First-principles data

| Compound | Space group | Theory | Total magnetic moment per atom [Bohr magnetons per atom] |
|---|---|---|---|
| FeBaGe2O6 | I4/mmm, No. 139 | r2SCAN | 0.00 |